Relaxed structures from a DFT study of these cases:
- an O vacancy with added H near the interface of Al2O3 on GaN(0001)
- an O vacancy near the interface of Al2O3 on GaN(0001)

They can include metastable forms and reference structures, such as a clean host or a free molecule. Learned potentials proposed many of the starting structures, and made any amorphous part.

A periodic cell (Al52Ga75H5N75O78, net moment 1 μB), relaxed in HSE06:
285
Lattice="11.4785 0 0 -0.4415 11.47 0 -0.3313 -0.3754 23.6772" pbc="T T T"
N 7.881 5.521 0.01
N 8.743 2.461 0.113
N 2.529 4.01 0.079
N 10.957 4.792 0.103
N 4.76 6.268 0.137
N 6.986 8.546 0.14
N 0.816 10.116 0.078
N 6.546 0.174 0.234
N 0.341 1.698 0.199
N 3.909 9.376 0.191
N 1.692 7.073 0.251
N 10.068 7.855 0.269
N 9.158 10.899 0.286
Ga 5.169 1.484 0.689
Ga 2.164 2.204 0.709
Ga 7.362 3.74 0.669
Ga 4.321 4.475 0.734
Ga 6.556 6.756 0.74
Ga 10.478 3.021 0.763
Ga 1.227 5.25 0.79
Ga 9.601 6.02 0.777
Ga 3.497 7.573 0.803
Ga 5.684 9.827 0.81
Ga 2.566 10.642 0.773
Ga 10.966 11.354 0.812
Ga 8.303 0.737 0.856
Ga 0.369 8.374 0.85
Ga 8.694 9.093 0.874
N 5.193 1.446 2.675
N 2.119 2.209 2.678
N 10.507 2.983 2.717
N 7.405 3.741 2.667
N 4.313 4.498 2.704
N 1.232 5.271 2.735
N 9.62 6.028 2.731
N 6.537 6.79 2.712
N 3.447 7.567 2.745
N 2.553 10.631 2.728
N 8.294 0.699 2.781
N 0.364 8.34 2.776
N 8.733 9.096 2.799
N 5.659 9.857 2.752
N 10.958 11.384 2.751
Ga 5.646 3.225 3.327
Ga 7.849 5.511 3.348
Ga 4.773 6.278 3.349
Ga 6.515 0.186 3.369
Ga 3.44 0.947 3.354
Ga 0.358 1.709 3.363
Ga 8.733 2.494 3.368
Ga 2.555 3.986 3.355
Ga 10.946 4.76 3.379
Ga 1.685 7.048 3.391
Ga 10.066 7.81 3.388
Ga 6.965 8.569 3.394
Ga 3.882 9.358 3.371
Ga 0.803 10.123 3.41
Ga 9.184 10.889 3.401
N 6.523 0.183 5.319
N 3.429 0.942 5.311
N 0.352 1.699 5.32
N 8.745 2.475 5.325
N 5.649 3.229 5.29
N 2.545 3.989 5.316
N 10.947 4.755 5.335
N 7.856 5.522 5.303
N 4.766 6.293 5.305
N 1.671 7.046 5.339
N 10.069 7.811 5.338
N 6.973 8.59 5.34
N 3.874 9.358 5.323
N 9.19 10.884 5.348
N 0.79 10.111 5.352
Ga 5.194 1.452 5.95
Ga 7.412 3.744 5.947
Ga 4.32 4.504 5.923
Ga 6.537 6.798 5.946
Ga -0.083 -0.079 5.995
Ga 8.293 0.685 5.962
Ga 2.109 2.207 5.976
Ga 10.513 2.969 5.978
Ga 1.23 5.264 5.985
Ga 9.616 6.028 5.964
Ga 3.44 7.569 5.95
Ga 0.351 8.324 5.987
Ga 8.75 9.094 5.973
Ga 5.642 9.87 5.959
Ga 2.553 10.632 5.977
N 8.296 0.672 7.916
N 5.18 1.453 7.897
N 2.1 2.203 7.937
N 10.522 2.955 7.939
N 7.417 3.744 7.897
N 4.316 4.514 7.868
N 9.611 6.023 7.914
N 6.545 6.815 7.891
N 3.431 7.575 7.9
N 0.351 8.314 7.941
N 8.769 9.092 7.923
N 5.637 9.882 7.906
N 2.539 10.631 7.926
N -0.07 -0.092 7.951
N 1.22 5.262 7.958
Ga 8.74 2.457 8.537
Ga 5.639 3.238 8.502
Ga 2.575 3.981 8.543
Ga 4.773 6.302 8.487
Ga 6.982 8.617 8.515
Ga 3.868 9.364 8.541
Ga 6.515 0.204 8.556
Ga 3.426 0.935 8.585
Ga 0.353 1.673 8.63
Ga 10.908 4.751 8.578
Ga 7.847 5.53 8.556
Ga 1.681 7.058 8.575
Ga 10.069 7.79 8.584
Ga 0.795 10.086 8.613
Ga 9.197 10.881 8.576
N 5.634 3.259 10.428
N 4.785 6.322 10.41
N 6.992 8.668 10.447
N 6.488 0.249 10.506
N 3.399 0.93 10.542
N 8.741 2.461 10.474
N 2.602 3.98 10.505
N 7.816 5.534 10.518
N 10.072 7.754 10.539
N 3.855 9.376 10.482
N 9.22 10.887 10.524
N 0.348 1.641 10.628
N 10.877 4.747 10.553
N 1.7 7.032 10.559
N 0.806 10.021 10.578
Ga 1.225 5.22 11.004
Ga 10.474 2.933 11.142
Ga 7.392 3.722 11.054
Ga 4.38 4.56 11.07
Ga 6.515 6.872 11.07
Ga 3.494 7.586 11.088
Ga 8.776 9.11 11.091
Ga 5.634 9.921 11.064
Ga 8.284 0.676 11.166
Ga 5.149 1.527 11.169
Ga 2.125 2.22 11.21
Ga 2.542 10.616 11.21
Ga 9.535 6.022 11.274
Ga 0.341 8.238 11.252
Ga -0.507 11.274 11.293
H 8.331 0.645 12.706
O 1.093 5.037 12.836
O 6.592 7.385 12.833
O 4.798 1.952 12.937
O 7.313 3.376 12.88
O 4.765 4.781 12.915
O 3.883 7.497 12.89
O 9.079 8.961 12.921
O 5.332 9.979 12.88
O 1.835 2.469 13.052
O 10.388 3.009 13.08
O 9.033 6.13 13.137
O -0.243 10.716 13.091
O 2.561 10.833 13.098
O 0.224 7.858 13.166
Al 5.597 3.315 13.746
Al 8.149 7.671 13.668
Al 0.501 3.598 13.788
Al 5.299 8.366 13.81
Al 8.719 2.901 13.886
Al 4.02 6.061 13.926
Al 0.829 6.381 13.94
Al 4.167 10.866 13.942
Al 10.571 9.213 14.063
Al 1.128 11.15 14.31
Al 2.829 2.415 14.545
O 8.64 1.331 14.752
O -0.299 5.234 14.822
O 2.417 6.202 14.769
Al 9.324 5.731 14.924
O 6.964 8.609 14.856
O 5.518 0.464 15.004
O 4.105 3.62 14.997
O 4.256 9.404 14.985
O 5.08 6.854 15.063
O 9.622 7.619 15.109
O 0.403 0.789 15.177
O 3.022 0.754 15.222
O 6.631 2.975 15.239
O 8.96 4.01 15.192
O 0.702 9.637 15.235
O 9.441 10.247 15.21
Al 10.13 0.503 15.37
O 1.334 3.155 15.365
Al 7.009 1.165 15.589
O 7.513 5.934 15.672
Al 7.967 9.625 15.933
Al 6.492 7.316 16.134
Al 7.451 4.218 16.304
Al 4.49 0.828 16.492
Al 2.407 6.481 16.521
O 7.255 11.08 16.543
Al 0.606 1.978 16.633
Al -0.172 5.047 16.622
Al 4.349 3.964 16.732
Al 4.06 9.139 16.674
O 10.313 1.445 16.84
O 2.563 8.212 16.845
O 9.719 5.8 16.948
O 0.738 6.465 16.922
Al 0.963 9.102 16.886
Al 9.597 7.585 17.037
O 7.956 8.272 17.088
O 6.139 1.405 17.208
O 3.805 2.362 17.249
O 5.919 4.516 17.397
O 3.236 5.217 17.427
O 5.311 8.031 17.371
O 10.752 8.885 17.426
O -0.036 3.549 17.519
O 3.967 10.742 17.457
O 8.481 3.818 17.805
Al 9.547 2.455 18.032
Al 7.142 0.329 18.07
O 1.504 1.415 18.117
O 1.524 9.86 18.476
O 8.485 1.164 18.747
Al 9.044 5.35 18.718
Al 3.27 2.314 18.93
O 9.666 7.162 18.977
Al 5.055 7.671 19.098
Al 10.298 9.347 19.093
Al 1.535 -0.001 19.203
Al 5.866 4.611 19.232
O 5.913 10.741 19.245
O -0.631 11.052 19.294
Al 0.296 3.457 19.394
O 2.118 3.674 19.352
Al 2.913 5.316 19.391
O 3.721 8.817 19.414
O 8.696 10.104 19.386
Al 4.083 10.65 19.355
O 10.539 2.195 19.511
O 10.682 4.934 19.486
O 4.639 5.999 19.46
O 1.667 6.644 19.468
O 3.38 0.602 19.579
O 4.779 3.224 19.633
Al 9.846 0.503 19.689
Al 1.907 8.451 19.653
O 7.515 5.231 19.762
Al -0.212 6.653 19.789
O 6.522 8.038 19.948
Al 7.126 9.642 19.884
O 0.071 8.472 20.043
O 1.564 -0.212 21.147
O 0.523 3.615 21.316
O 3.035 5.142 21.305
O 3.958 10.645 21.319
O 9.292 0.629 21.413
O 6.705 2.025 21.355
Al 5.205 2.87 21.542
O 5.726 4.63 21.498
O 1.993 8.717 21.464
O 3.394 2.282 21.565
O 8.911 3.862 21.591
O 10.803 6.325 21.551
H 8.309 7.238 21.567
O 7.257 9.687 21.647
Al 3.158 0.474 21.689
Al 7.47 5.094 21.679
O 4.738 7.685 21.701
O 10.127 9.388 21.772
Al 0.497 9.696 21.821
Al 8.32 2.128 21.903
Al 2.227 3.654 21.865
Al 10.577 4.522 21.885
Al 4.511 5.904 21.935
Al 6.593 7.958 21.882
Al 3.627 9.037 22.012
Al 9.788 7.645 22.131
Al 8.748 10.481 22.144
H 6.249 -0.217 22.892
H -0.01 1.302 22.858
H 1.349 6.722 22.911
N 3.1 0.519 23.665
N 5.268 2.856 23.668

A periodic cell (Al52Ga75H5N75O78, charge -1), relaxed in HSE06:
285
Lattice="11.4785 0 0 -0.4415 11.47 0 -0.3313 -0.3754 23.6772" pbc="T T T"
N 7.877 5.496 0.048
N 8.736 2.448 0.115
N 2.532 4.007 0.077
N 10.953 4.781 0.117
N 4.785 6.263 0.101
N 0.795 10.096 0.052
N 6.537 0.167 0.242
N 0.337 1.69 0.2
N 1.694 7.059 0.242
N 6.976 8.556 0.164
N 3.899 9.374 0.199
N 10.054 7.832 0.274
N 9.155 10.888 0.284
Ga 5.158 1.474 0.679
Ga 2.159 2.2 0.7
Ga 7.357 3.732 0.664
Ga 4.331 4.48 0.708
Ga 6.563 6.753 0.74
Ga 8.299 0.723 0.849
Ga 10.47 3.01 0.759
Ga 1.226 5.244 0.784
Ga 9.59 6.014 0.784
Ga 3.505 7.556 0.768
Ga 0.341 8.351 0.807
Ga 5.675 9.821 0.813
Ga 2.538 10.626 0.755
Ga 10.962 11.336 0.796
Ga 8.699 9.075 0.868
N 5.186 1.439 2.675
N 2.116 2.203 2.676
N 10.504 2.972 2.72
N 7.401 3.729 2.674
N 4.314 4.494 2.693
N 1.231 5.262 2.735
N 9.619 6.015 2.748
N 6.537 6.785 2.723
N 3.448 7.556 2.728
N 2.543 10.623 2.721
N 10.956 11.376 2.745
N 8.291 0.69 2.782
N 0.362 8.33 2.76
N 8.732 9.09 2.805
N 5.654 9.853 2.761
Ga 3.434 0.936 3.344
Ga 5.642 3.219 3.318
Ga 2.558 3.981 3.344
Ga 7.846 5.501 3.345
Ga 4.771 6.273 3.34
Ga 6.51 0.181 3.364
Ga 0.356 1.699 3.354
Ga 8.73 2.484 3.364
Ga 10.946 4.75 3.376
Ga 1.684 7.045 3.372
Ga 10.067 7.803 3.376
Ga 6.964 8.565 3.389
Ga 3.874 9.348 3.355
Ga 0.797 10.108 3.396
Ga 9.182 10.881 3.393
N 6.522 0.179 5.32
N 3.427 0.935 5.308
N 0.352 1.692 5.319
N 8.744 2.468 5.327
N 5.646 3.223 5.29
N 2.546 3.982 5.313
N 10.948 4.747 5.338
N 7.854 5.515 5.308
N 4.764 6.288 5.304
N 1.671 7.04 5.332
N 10.069 7.805 5.336
N 6.972 8.585 5.342
N 3.871 9.352 5.317
N 0.788 10.103 5.346
N 9.189 10.879 5.348
Ga 5.191 1.447 5.944
Ga 7.41 3.737 5.943
Ga 4.319 4.499 5.919
Ga 6.535 6.793 5.941
Ga 3.438 7.563 5.943
Ga -0.083 -0.086 5.988
Ga 8.292 0.679 5.958
Ga 2.108 2.202 5.97
Ga 10.513 2.962 5.974
Ga 1.231 5.259 5.977
Ga 9.616 6.022 5.958
Ga 0.351 8.316 5.979
Ga 8.751 9.087 5.966
Ga 5.638 9.865 5.951
Ga 2.55 10.625 5.968
N -0.069 -0.096 7.95
N 8.296 0.668 7.916
N 5.179 1.449 7.896
N 2.101 2.2 7.936
N 10.523 2.95 7.941
N 7.418 3.739 7.898
N 4.317 4.51 7.868
N 9.612 6.018 7.914
N 6.545 6.811 7.891
N 3.431 7.571 7.898
N 0.353 8.309 7.938
N 8.77 9.087 7.922
N 5.636 9.878 7.904
N 2.539 10.627 7.923
N 1.222 5.258 7.956
Ga 8.741 2.453 8.537
Ga 5.639 3.234 8.5
Ga 2.575 3.978 8.542
Ga 4.773 6.299 8.486
Ga 6.982 8.614 8.512
Ga 3.868 9.36 8.538
Ga 6.513 0.199 8.554
Ga 3.426 0.93 8.583
Ga 0.354 1.669 8.629
Ga 10.91 4.747 8.577
Ga 7.847 5.527 8.554
Ga 1.682 7.053 8.573
Ga 10.071 7.785 8.581
Ga 0.796 10.08 8.609
Ga 9.198 10.877 8.573
N 5.636 3.257 10.427
N 4.788 6.321 10.411
N 6.993 8.668 10.446
N 6.487 0.247 10.506
N 3.401 0.928 10.543
N 8.743 2.457 10.476
N 2.604 3.979 10.507
N 7.819 5.533 10.519
N 10.075 7.751 10.539
N 3.856 9.372 10.481
N 9.223 10.884 10.522
N 0.35 1.639 10.63
N 10.879 4.745 10.555
N 1.703 7.029 10.56
N 0.808 10.017 10.576
Ga 1.227 5.218 11.01
Ga 10.476 2.931 11.147
Ga 7.395 3.72 11.053
Ga 4.383 4.558 11.073
Ga 6.517 6.871 11.072
Ga 3.497 7.584 11.093
Ga 8.778 9.107 11.09
Ga 5.633 9.92 11.068
Ga 8.285 0.671 11.165
Ga 5.151 1.527 11.171
Ga 2.128 2.218 11.214
Ga 2.544 10.612 11.21
Ga 9.537 6.021 11.279
Ga 0.344 8.235 11.255
Ga -0.505 11.27 11.292
H 8.326 0.63 12.704
O 1.095 5.04 12.842
O 6.598 7.39 12.835
O 4.798 1.968 12.935
O 7.319 3.381 12.879
O 4.772 4.787 12.916
O 3.888 7.497 12.895
O 9.085 8.961 12.919
O 5.327 9.979 12.884
O 1.844 2.474 13.054
O 10.391 3.014 13.084
O 9.036 6.131 13.142
O -0.239 10.716 13.089
O 2.563 10.822 13.096
O 0.232 7.855 13.167
Al 8.153 7.675 13.673
Al 5.604 3.322 13.754
Al 0.506 3.6 13.797
Al 5.305 8.369 13.822
Al 8.72 2.914 13.898
Al 4.029 6.062 13.934
Al 0.837 6.381 13.955
Al 4.163 10.864 13.957
Al 10.577 9.213 14.071
Al 1.132 11.15 14.312
Al 2.842 2.42 14.55
O 8.646 1.335 14.744
O -0.293 5.234 14.833
O 2.428 6.197 14.774
Al 9.329 5.739 14.936
O 6.971 8.616 14.858
O 5.529 0.473 14.997
O 4.122 3.628 15.007
O 4.27 9.407 15.002
O 5.092 6.859 15.064
O 9.635 7.628 15.104
O 3.036 0.746 15.203
O 0.407 0.791 15.176
O 6.65 2.984 15.238
O 8.968 4.02 15.201
O 0.702 9.636 15.232
O 9.441 10.254 15.205
Al 10.135 0.509 15.373
O 1.346 3.152 15.365
Al 7.018 1.172 15.59
O 7.518 5.939 15.677
Al 7.97 9.636 15.939
Al 6.501 7.322 16.15
Al 7.456 4.225 16.327
Al 4.5 0.832 16.49
Al 2.422 6.485 16.531
O 7.265 11.095 16.546
Al 0.609 1.985 16.639
Al -0.17 5.064 16.641
Al 4.07 9.14 16.7
O 10.314 1.463 16.833
Al 4.368 3.964 16.757
O 2.569 8.218 16.833
O 0.747 6.484 16.906
Al 0.965 9.108 16.892
O 9.723 5.826 16.954
Al 9.615 7.608 17.038
O 7.967 8.277 17.082
O 6.147 1.418 17.201
O 3.794 2.358 17.232
O 5.936 4.505 17.425
O 3.258 5.229 17.439
O 5.322 8.024 17.387
O 10.753 8.91 17.428
O 3.972 10.757 17.449
O -0.024 3.559 17.519
O 8.506 3.835 17.808
Al 9.564 2.47 18.041
Al 7.15 0.349 18.078
O 1.503 1.407 18.11
O 1.54 9.867 18.461
Al 9.056 5.382 18.727
O 8.494 1.187 18.751
Al 3.255 2.305 18.919
O 9.698 7.217 18.985
Al 5.076 7.683 19.136
Al 10.262 9.314 19.121
Al 1.518 -0.015 19.204
O 5.898 10.768 19.236
O 2.121 3.681 19.347
Al 5.889 4.587 19.299
O -0.646 11.033 19.28
Al 0.301 3.484 19.408
Al 2.936 5.319 19.418
O 3.729 8.833 19.371
O 8.668 10.126 19.369
Al 4.073 10.663 19.356
O 10.563 2.199 19.51
O 10.698 4.968 19.464
O 4.67 6.003 19.497
O 1.684 6.648 19.473
O 3.358 0.6 19.572
O 4.77 3.185 19.602
Al 9.851 0.502 19.693
O 7.541 5.27 19.74
Al 1.931 8.46 19.652
Al -0.195 6.677 19.839
Al 7.105 9.685 19.903
O 6.557 8.063 19.95
O 0.106 8.502 20.046
O 1.54 -0.252 21.137
O 0.538 3.652 21.317
O 3.105 5.129 21.305
O 3.938 10.654 21.311
O 9.318 0.62 21.419
O 6.698 1.913 21.359
O 5.806 4.529 21.409
Al 5.226 2.819 21.524
O 2 8.705 21.462
O 3.388 2.267 21.564
O 8.925 3.831 21.584
O 10.814 6.335 21.571
Al 3.123 0.459 21.684
Al 7.566 5.187 21.675
O 4.725 7.748 21.655
O 10.055 9.297 21.736
O 7.201 9.772 21.659
Al 0.437 9.611 21.773
Al 8.312 2.108 21.899
Al 2.252 3.666 21.862
Al 10.574 4.537 21.902
Al 4.636 5.921 21.874
Al 6.66 7.997 21.889
H 6.411 6.411 22.004
Al 3.62 9.049 22.02
Al 9.491 7.483 22.085
Al 8.754 10.454 22.137
H 6.252 -0.227 22.9
H -0.018 1.29 22.858
H 1.337 6.701 22.901
N 3.084 0.508 23.665
N 5.266 2.84 23.661

A periodic cell (Al52Ga75H4N75O78, charge +2), relaxed in r2SCAN:
284
Lattice="11.4785 0 0 -0.4415 11.47 0 -0.3313 -0.3754 23.6772" pbc="T T T"
N 3.472 0.947 0.039
N 8.805 2.457 0.132
N 2.57 4.061 0.072
N 4.783 6.313 0.143
N 7.025 8.541 0.077
N 6.592 0.187 0.225
N 0.392 1.728 0.223
N 11.026 4.803 0.168
N 10.127 7.862 0.243
N 3.942 9.397 0.231
N 0.905 10.171 0.228
N 9.268 10.881 0.182
N 1.735 7.105 0.29
Ga 5.234 1.508 0.683
Ga 2.199 2.255 0.74
Ga 7.414 3.74 0.667
Ga 4.357 4.509 0.74
Ga 9.626 6.037 0.745
Ga 6.612 6.766 0.698
Ga 8.385 0.685 0.804
Ga 10.533 3.029 0.81
Ga 1.284 5.287 0.845
Ga 8.74 9.108 0.812
Ga 5.75 9.827 0.807
Ga 10.993 11.39 0.847
Ga 3.527 7.604 0.858
Ga 0.401 8.393 0.888
Ga 2.65 10.695 0.87
N 7.432 3.751 2.649
N 8.335 0.695 2.745
N 5.231 1.466 2.665
N 2.147 2.235 2.7
N 10.536 2.996 2.744
N 4.342 4.512 2.699
N 9.635 6.04 2.708
N 6.569 6.793 2.678
N 5.692 9.86 2.747
N 1.263 5.291 2.773
N 3.474 7.582 2.782
N 0.386 8.353 2.804
N 8.76 9.108 2.757
N 2.598 10.653 2.792
N 10.982 11.405 2.777
Ga 6.554 0.193 3.347
Ga 5.676 3.241 3.325
Ga 7.872 5.52 3.341
Ga 3.477 0.979 3.372
Ga 0.385 1.724 3.385
Ga 8.754 2.489 3.352
Ga 2.585 4.006 3.379
Ga 10.961 4.781 3.384
Ga 4.809 6.29 3.351
Ga 1.707 7.068 3.422
Ga 10.076 7.822 3.379
Ga 7.002 8.572 3.374
Ga 3.925 9.37 3.4
Ga 0.826 10.14 3.425
Ga 9.207 10.889 3.397
N 6.534 0.187 5.304
N 3.439 0.955 5.322
N 0.358 1.708 5.336
N 8.745 2.481 5.312
N 5.656 3.239 5.287
N 2.555 4 5.335
N 10.946 4.768 5.34
N 7.857 5.526 5.297
N 4.777 6.297 5.31
N 10.067 7.817 5.335
N 6.982 8.589 5.326
N 3.888 9.361 5.345
N 9.195 10.884 5.344
N 1.677 7.055 5.363
N 0.795 10.117 5.364
Ga 8.303 0.691 5.943
Ga 5.206 1.459 5.935
Ga 7.416 3.75 5.943
Ga 4.331 4.51 5.931
Ga 6.543 6.804 5.945
Ga -0.083 -0.074 5.992
Ga 2.114 2.216 5.979
Ga 10.51 2.977 5.967
Ga 1.228 5.271 5.986
Ga 9.61 6.037 5.962
Ga 3.448 7.57 5.957
Ga 0.347 8.331 5.987
Ga 8.749 9.099 5.969
Ga 5.658 9.873 5.95
Ga 2.558 10.639 5.971
N 8.294 0.679 7.897
N 5.17 1.453 7.883
N 2.087 2.202 7.94
N 10.501 2.957 7.932
N 7.398 3.747 7.903
N 4.307 4.513 7.885
N 9.578 6.028 7.919
N 6.526 6.818 7.9
N 3.416 7.566 7.913
N 0.328 8.311 7.948
N 8.743 9.097 7.926
N 5.63 9.878 7.907
N 2.522 10.626 7.924
N -0.089 -0.093 7.952
N 1.197 5.259 7.964
Ga 6.517 0.209 8.51
Ga 8.721 2.459 8.527
Ga 5.625 3.226 8.5
Ga 2.555 3.981 8.53
Ga 4.761 6.301 8.494
Ga 6.966 8.611 8.523
Ga 3.853 9.362 8.517
Ga 3.416 0.93 8.556
Ga 0.331 1.675 8.607
Ga 10.875 4.752 8.558
Ga 7.814 5.531 8.564
Ga 1.658 7.052 8.562
Ga 10.038 7.796 8.573
Ga 0.773 10.086 8.599
Ga 9.178 10.884 8.569
N 5.598 3.225 10.446
N 4.75 6.315 10.438
N 6.492 0.259 10.451
N 3.382 0.913 10.517
N 8.702 2.46 10.47
N 2.563 3.969 10.503
N 10.812 4.747 10.538
N 7.745 5.535 10.549
N 10.011 7.764 10.535
N 6.949 8.658 10.481
N 3.825 9.366 10.469
N 9.181 10.887 10.528
N 0.311 1.642 10.614
N 1.658 7.011 10.569
N 0.759 10.014 10.575
Ga 4.344 4.535 11.033
Ga 1.166 5.192 10.979
Ga 5.6 9.962 10.994
Ga 5.136 1.473 11.12
Ga 10.43 2.928 11.119
Ga 7.354 3.706 11.067
Ga 6.461 6.885 11.12
Ga 3.443 7.583 11.053
Ga 8.733 9.118 11.103
Ga 8.258 0.68 11.168
Ga 2.096 2.192 11.156
Ga 9.477 6.033 11.24
Ga 0.29 8.224 11.212
Ga 2.501 10.602 11.175
Ga -0.547 11.282 11.271
H 8.288 0.663 12.709
O 0.92 4.931 12.802
O 5.264 10.203 12.809
O 7.262 3.285 12.89
O 4.746 4.68 12.901
O 3.871 7.519 12.893
O 6.435 7.49 12.943
O 4.851 1.656 12.99
O 1.84 2.391 13.015
O 8.971 8.986 12.968
O 2.495 10.834 13.045
O 10.338 2.914 13.09
O 8.871 6.177 13.108
O 0.07 7.779 13.101
O -0.345 10.747 13.098
Al 5.126 8.637 13.618
Al 0.476 3.453 13.716
Al 8.033 7.72 13.738
Al 5.572 3.163 13.754
Al 3.965 5.998 13.809
Al 4.543 -0.212 13.858
Al 8.675 2.795 13.904
Al 0.711 6.311 13.87
Al 10.515 9.221 13.991
Al 1.118 11.053 14.267
Al 2.78 2.348 14.537
O 2.34 6.129 14.562
O 8.658 1.254 14.834
Al 9.244 5.684 14.783
O 11.056 5.275 14.862
O 4.243 9.455 14.92
O 4.09 3.487 14.971
O 0.693 9.438 15.025
O 5.583 0.413 15.131
O 3.13 0.697 15.13
O 8.872 4.013 15.146
O 6.96 8.46 15.116
O 9.526 7.532 15.157
O 0.494 0.646 15.296
O 6.607 2.893 15.256
O 1.296 3.089 15.304
O 9.409 10.155 15.319
Al 10.189 0.423 15.404
O 4.646 6.457 15.389
Al 7.059 1.085 15.72
O 7.456 5.915 15.763
Al 6.17 7.094 16.051
Al 7.948 9.545 16.166
Al 7.38 4.156 16.274
Al 2.773 6.51 16.255
Al 0.95 8.51 16.472
Al 4.544 0.851 16.564
Al -0.094 5.193 16.625
O 0.879 6.675 16.572
Al 4.097 9.28 16.628
Al 0.633 2.033 16.677
Al 4.316 3.958 16.692
O 7.214 10.996 16.678
O 10.358 1.54 16.773
O 2.676 8.239 16.823
Al 9.706 7.632 16.938
O 6.185 1.397 17.31
O 3.807 2.367 17.281
O 9.83 5.914 17.318
O 5.354 8.117 17.305
O -0.549 8.848 17.309
O 5.886 4.515 17.388
O 3.151 5.19 17.375
O 0.155 3.711 17.499
O 3.814 10.791 17.495
O 8.275 8.409 17.587
O 8.465 3.666 17.693
Al 9.431 2.266 18.013
Al 7.056 0.204 18.232
O 1.504 1.577 18.253
Al 9.06 4.967 18.711
O 8.484 1.011 18.771
O -0.165 -0.175 19.047
Al 3.281 2.362 18.972
Al 10.702 9.531 18.973
Al 5.129 7.813 19.055
O 1.101 9.663 19.132
Al 5.836 4.7 19.228
Al 0.351 3.393 19.341
Al 2.929 5.379 19.326
O 4.62 6.116 19.315
Al 1.537 0.104 19.356
O 10.46 2.265 19.445
O 2.172 3.755 19.389
O 1.581 6.723 19.448
O 10.21 7.765 19.438
O 3.738 8.869 19.406
O 5.769 10.831 19.399
O 10.662 4.921 19.519
Al 4.09 10.724 19.46
O 3.326 0.636 19.628
Al 8.302 8.399 19.56
Al 9.847 0.458 19.726
O 4.819 3.279 19.68
O 7.59 5.129 19.725
O 8.998 10.021 19.692
O 6.609 8.079 19.839
Al 2.099 8.407 19.761
Al -0.15 6.486 19.899
O 1.512 -0.041 21.283
O 0.591 3.588 21.29
O 3.027 5.271 21.272
O 8.357 7.562 21.325
O 9.445 0.681 21.441
O 6.984 2.745 21.4
O 5.722 4.897 21.43
O 3.833 10.67 21.389
O 1.93 8.686 21.519
O 3.45 2.364 21.578
Al 5.221 3.055 21.574
O 9.184 3.823 21.581
Al 7.528 4.606 21.617
O -0.477 6.319 21.63
O 4.828 7.774 21.659
O 10.449 9.349 21.708
Al 3.161 0.57 21.787
Al 6.705 8.324 21.77
O 7.178 9.976 21.758
Al 2.273 3.729 21.857
Al 8.552 2.15 21.952
Al 10.74 4.519 21.992
Al 4.472 6.038 21.971
Al 8.809 10.429 21.969
Al 9.901 7.655 22.106
Al 3.642 9.062 22.079
Al 0.629 9.871 22.067
H 6.369 -0.31 22.887
H 0.034 1.323 22.879
H 1.384 6.746 22.949
N 5.312 2.897 23.62
N 7.589 5.125 23.574
